Calculated properties

- Be/Ti co-doped zinc-blende GaN (16.7% Be and 16.7% Ti, as fractions of cation sites), stress-free, one quasi-random Ga32Be8Ti8N48 cell: r2SCAN+rVV10 mean Bader charge of Ga 1.64 e, mean Bader charge of Ti 2.02 e, mean Bader charge of Be 1.73 e, mean Bader charge of N -1.72 e